| Compound | Symmetry | Method | ΔHf [eV atom⁻¹] | lab value |
|---|---|---|---|---|
| GaP | P-6m2 | rev-vdW-DF2 | 0.04 | GaP (sphalerite, F-43m): formation enthalpy -24.9 kcal/mol, or -0.54 eV/atom (298 K, from cell with black phosphorus, emf) |
| WMo3S7Te | P3m1 | MACE-MPA-0+D3(BJ) (machine-learned potential) | -0.86 | - |